GaAl3As3Sb in Cm; r2SCAN; formation energy -0.5 eV per atom